Within harmonic transition-state theory on optB88-vdW//rev-vdW-DF2, the dissociation of adsorbed CHCHN into adsorbed CCHN and H on the Al/Ni-terminated NiAl(110) surface (remark: the same calculation in rev-vdW-DF2 missed its lab check on barriers) is found to have a log10 k$_f$(200 °C) in s⁻¹ of 3.1, a log10 k$_f$(300 °C) in s⁻¹ of 4.9, a log10 k$_f$(400 °C) in s⁻¹ of 6.1 and a log10 of the backward rate constant in site⁻¹ s⁻¹ at 300 °C and unit coverages of 8.5.

the reaction Rh(EtCp)(cod)* → Rh(EtCp)* + cod* on Rh(111) (cod: 1,5-cyclooctadiene) was studied in harmonic transition-state theory on optB88-vdW//rev-vdW-DF2 (remark: the same calculation in rev-vdW-DF2 missed its lab check on barriers; DFT didn't follow the whole path), where its log10 k$_f$(200 °C) in s⁻¹ equals -1.1, its log10 k$_f$(300 °C) in s⁻¹ equals 1.4, its log10 k$_f$(400 °C) in s⁻¹ equals 3.2, its log10 of the backward rate constant in site⁻¹ s⁻¹ at 300 °C and unit coverages equals -10.3 and its log10 of the reactive sticking coefficient at 300 °C equals -2.0.

the bond scission of adsorbed CCOH that gives CCO* and H* on iridium (211) was studied in harmonic transition-state theory on RPBE//rev-vdW-DF2, where its log10 k$_f$(200 °C) in s⁻¹ equals 1.7, its log10 k$_f$(300 °C) in s⁻¹ equals 3.7, its log10 k$_f$(400 °C) in s⁻¹ equals 5.1 and its log10 of the backward rate constant in site⁻¹ s⁻¹ at 300 °C and unit coverages equals 0.6.

Within harmonic transition-state theory on rev-vdW-DF2, the reaction MoO2* → MoO* + O* on Si-terminated Mo3Si(110) (remark: this method missed its lab check on barriers) is found to have a log10 k$_f$(200 °C) in s⁻¹ of 0.1, a log10 k$_f$(300 °C) in s⁻¹ of 2.4, a log10 k$_f$(400 °C) in s⁻¹ of 3.9 and a log10 of the backward rate constant in site⁻¹ s⁻¹ at 300 °C and unit coverages of 9.4.

decomposition of adsorbed Ti(NH)Br$_2$ to adsorbed TiBr$_2$ and adsorbed NH on N/Ti-terminated TiN(100) was studied in harmonic transition-state theory on r²SCAN+rVV10//rev-vdW-DF2 (remark: the same calculation in rev-vdW-DF2 missed its lab check on barriers; the saddle has no imaginary mode on a rigid slab; the barrier may be too low, as DFT didn't follow the whole path), where its log10 k$_f$(200 °C) in s⁻¹ equals -15.5, its log10 k$_f$(300 °C) in s⁻¹ equals -10.6, its log10 k$_f$(400 °C) in s⁻¹ equals -7.1 and its log10 of the backward rate constant in site⁻¹ s⁻¹ at 300 °C and unit coverages equals 6.2.

Within harmonic transition-state theory on r²SCAN+rVV10//rev-vdW-DF2, the bond scission of adsorbed CH$_2$CHC that gives CHCHC* and H* on molybdenum (110) (remark: the same calculation in rev-vdW-DF2 missed its lab check on barriers) is found to have a log10 k$_f$(200 °C) in s⁻¹ of 9.8, a log10 k$_f$(300 °C) in s⁻¹ of 10.4, a log10 k$_f$(400 °C) in s⁻¹ of 10.9 and a log10 of the backward rate constant in site⁻¹ s⁻¹ at 300 °C and unit coverages of 4.0.

the bond scission of adsorbed CH$_2$N that gives CH$_2$* and N* on ruthenium (0001) was studied in harmonic transition-state theory on RPBE//rev-vdW-DF2, where its log10 k$_f$(200 °C) in s⁻¹ equals -1.5, its log10 k$_f$(300 °C) in s⁻¹ equals 1.2, its log10 k$_f$(400 °C) in s⁻¹ equals 3.0 and its log10 of the backward rate constant in site⁻¹ s⁻¹ at 300 °C and unit coverages equals -2.6.

the dissociation of adsorbed AlClF into adsorbed AlCl and F on the Al/Co-terminated CoAl(110) surface was studied in harmonic transition-state theory on optB88-vdW//rev-vdW-DF2 (remark: the same calculation in rev-vdW-DF2 missed its lab check on barriers), where its log10 k$_f$(200 °C) in s⁻¹ equals 6.0, its log10 k$_f$(300 °C) in s⁻¹ equals 7.2, its log10 k$_f$(400 °C) in s⁻¹ equals 8.0 and its log10 of the backward rate constant in site⁻¹ s⁻¹ at 300 °C and unit coverages equals 11.8.

the reaction Ru(CH3NC(CH3)NCH2)(Me-amd)* → Ru(Me-amd)* + CH3NC(CH3)NCH2* on Al-terminated RuAl(100) (Me-amd: N,N'-dimethylacetamidinate) was studied in harmonic transition-state theory on rev-vdW-DF2 (remark: this method missed its lab check on barriers; the barrier may be far too high, as the path may not begin at the reactant's lowest pose), where its log10 k$_f$(200 °C) in s⁻¹ equals -1.6, its log10 k$_f$(300 °C) in s⁻¹ equals 1.1, its log10 k$_f$(400 °C) in s⁻¹ equals 3.0 and its log10 of the backward rate constant in site⁻¹ s⁻¹ at 300 °C and unit coverages equals 4.4.

Within harmonic transition-state theory on optB88-vdW//rev-vdW-DF2, the reaction SiClI2* → SiClI* + I* on Si-terminated CoSi2(111) (remark: the same calculation in rev-vdW-DF2 missed its lab check on barriers) is found to have a log10 k$_f$(200 °C) in s⁻¹ of 11.8, a log10 k$_f$(300 °C) in s⁻¹ of 11.9, a log10 k$_f$(400 °C) in s⁻¹ of 11.9 and a log10 of the backward rate constant in site⁻¹ s⁻¹ at 300 °C and unit coverages of 8.6.

the reaction Mo(NH2)(PF3)* → Mo(NH)(PF3)* + H* on Mo/N-terminated β-Mo2N(001) was studied in harmonic transition-state theory on RPBE//rev-vdW-DF2, where its log10 k$_f$(200 °C) in s⁻¹ equals 1.0, its log10 k$_f$(300 °C) in s⁻¹ equals 3.1, its log10 k$_f$(400 °C) in s⁻¹ equals 4.6 and its log10 of the backward rate constant in site⁻¹ s⁻¹ at 300 °C and unit coverages equals 2.5.

the reaction CHCHCHCHC* → CHCHCHCH* + C* on Si-terminated tetragonal MoSi2(112) was studied in harmonic transition-state theory on rev-vdW-DF2 (remark: this method missed its lab check on barriers; the surface itself rearranges; the barrier may be too low, as DFT didn't follow the whole path; the saddle is mainly another motion than the bond's breaking), where its log10 k$_f$(200 °C) in s⁻¹ equals -11.2, its log10 k$_f$(300 °C) in s⁻¹ equals -6.8, its log10 k$_f$(400 °C) in s⁻¹ equals -3.6 and its log10 of the backward rate constant in site⁻¹ s⁻¹ at 300 °C and unit coverages equals 3.5.

Within harmonic transition-state theory on rev-vdW-DF2, the surface reaction CH$_2$N* → CH$_2$* + N* on the Al-terminated γ-TiAl(110) surface (remark: this method missed its lab check on barriers) is found to have a log10 k$_f$(200 °C) in s⁻¹ of 0.6, a log10 k$_f$(300 °C) in s⁻¹ of 2.8, a log10 k$_f$(400 °C) in s⁻¹ of 4.3 and a log10 of the backward rate constant in site⁻¹ s⁻¹ at 300 °C and unit coverages of -7.2.

the reaction AlH(dmap)* → AlH* + dmap* on Al-terminated θ-CuAl2(001) (dmap: 1-dimethylamino-2-propoxide) was studied in harmonic transition-state theory on rev-vdW-DF2 (remark: this method missed its lab check on barriers; DFT didn't follow the whole path), where its log10 k$_f$(200 °C) in s⁻¹ equals 0.5, its log10 k$_f$(300 °C) in s⁻¹ equals 2.6, its log10 k$_f$(400 °C) in s⁻¹ equals 4.1 and its log10 of the backward rate constant in site⁻¹ s⁻¹ at 300 °C and unit coverages equals 3.5.

Within harmonic transition-state theory on optB88-vdW//rev-vdW-DF2, the dissociation of adsorbed CH$_3$NHCH$_2$CH$_2$N(CH$_3$)CH$_3$ into adsorbed CH$_3$N(CH$_3$)CH$_2$CH$_2$NCH$_3$ and H on the Ni/Si-terminated NiSi(111) surface (remark: the same calculation in rev-vdW-DF2 missed its lab check on barriers) is found to have a log10 k$_f$(200 °C) in s⁻¹ of 8.6, a log10 k$_f$(300 °C) in s⁻¹ of 9.5, a log10 k$_f$(400 °C) in s⁻¹ of 10.1, a log10 of the backward rate constant in site⁻¹ s⁻¹ at 300 °C and unit coverages of 1.1 and a log10 of the reactive sticking coefficient at 300 °C of 0.0.

Within harmonic transition-state theory on RPBE//rev-vdW-DF2, dissociation of adsorbed SiHCl into SiH* and Cl* on Si-terminated NbSi$_2$(10$\bar{1}$2) (remark: the saddle is mainly another motion than the bond's breaking) is found to have a log10 k$_f$(200 °C) in s⁻¹ of 7.5, a log10 k$_f$(300 °C) in s⁻¹ of 8.4, a log10 k$_f$(400 °C) in s⁻¹ of 9.0 and a log10 of the backward rate constant in site⁻¹ s⁻¹ at 300 °C and unit coverages of 6.0.

the dissociation of adsorbed N(CH$_3$)$_3$ into adsorbed CH$_3$N(CH$_2$)CH$_3$ and H on the Al/Rh-terminated RhAl(110) surface was studied in harmonic transition-state theory on rev-vdW-DF2 (remark: this method missed its lab check on barriers), where its log10 k$_f$(200 °C) in s⁻¹ equals 5.5, its log10 k$_f$(300 °C) in s⁻¹ equals 6.7, its log10 k$_f$(400 °C) in s⁻¹ equals 7.6, its log10 of the backward rate constant in site⁻¹ s⁻¹ at 300 °C and unit coverages equals 5.8 and its log10 of the reactive sticking coefficient at 300 °C equals -1.7.

the conversion of star-type C4* to CCC* by loss of C* on the aluminum-terminated (110) face of Al$_3$Ta (star-C4: three bare carbon atoms around a fourth) was studied in harmonic transition-state theory on optB88-vdW//rev-vdW-DF2 (remark: the same calculation in rev-vdW-DF2 missed its lab check on barriers), where its log10 k$_f$(200 °C) in s⁻¹ equals 2.3, its log10 k$_f$(300 °C) in s⁻¹ equals 4.2, its log10 k$_f$(400 °C) in s⁻¹ equals 5.6 and its log10 of the backward rate constant in site⁻¹ s⁻¹ at 300 °C and unit coverages equals -0.6.

Within harmonic transition-state theory on rev-vdW-DF2, the reaction CH2* → CH* + H* on Al-terminated Al3Ti(110) (remark: this method missed its lab check on barriers) is found to have a log10 k$_f$(200 °C) in s⁻¹ of 7.5, a log10 k$_f$(300 °C) in s⁻¹ of 8.5, a log10 k$_f$(400 °C) in s⁻¹ of 9.2 and a log10 of the backward rate constant in site⁻¹ s⁻¹ at 300 °C and unit coverages of 10.1.

Within harmonic transition-state theory on optB88-vdW//rev-vdW-DF2, the reaction CH3OH* → CH3O* + H* on Si-terminated Mo5Si3(110) (remark: the same calculation in rev-vdW-DF2 missed its lab check on barriers) is found to have a log10 k$_f$(200 °C) in s⁻¹ of 9.9, a log10 k$_f$(300 °C) in s⁻¹ of 10.3, a log10 k$_f$(400 °C) in s⁻¹ of 10.7, a log10 of the backward rate constant in site⁻¹ s⁻¹ at 300 °C and unit coverages of -0.8 and a log10 of the reactive sticking coefficient at 300 °C of -1.1.

Within harmonic transition-state theory on RPBE//rev-vdW-DF2, the surface reaction between WCl$_5$* and AlH$_3$* giving AlH$_3$Cl* and WCl$_4$* on tungsten (110) (remark: the barrier may be far too high, as the path may not begin at the reactant's lowest pose; only an estimate, as no saddle converged) is found to have a log10(k$_f$/s⁻¹) at 200 °C, per site at unit coverages of -4.0, a log10(k$_f$/s⁻¹) at 300 °C, per site at unit coverages of -1.1, a log10(k$_f$/s⁻¹) at 400 °C, per site at unit coverages of 1.0 and a log10 of the backward rate constant in site⁻¹ s⁻¹ at 300 °C and unit coverages of -9.5.

Within harmonic transition-state theory on RPBE//rev-vdW-DF2, the reaction CH3C(CH2)NCHC* → CH2C(CH2)NCHC* + H* on Si-terminated NiSi2(111) is found to have a log10 k$_f$(200 °C) in s⁻¹ of 4.7, a log10 k$_f$(300 °C) in s⁻¹ of 6.0, a log10 k$_f$(400 °C) in s⁻¹ of 7.0 and a log10 of the backward rate constant in site⁻¹ s⁻¹ at 300 °C and unit coverages of 4.8.

the reaction SiH4* + F* → SiH3* + HF* on Si-terminated TaSi2(10-12) was studied in harmonic transition-state theory on rev-vdW-DF2 (remark: this method missed its lab check on barriers; the surface itself rearranges; the barrier may be far too high, as the path may not begin at the reactant's lowest pose), where its log10(k$_f$/s⁻¹) at 200 °C, per site at unit coverages equals -2.9, its log10(k$_f$/s⁻¹) at 300 °C, per site at unit coverages equals -0.1, its log10(k$_f$/s⁻¹) at 400 °C, per site at unit coverages equals 1.9 and its log10 of the backward rate constant in site⁻¹ s⁻¹ at 300 °C and unit coverages equals 6.4.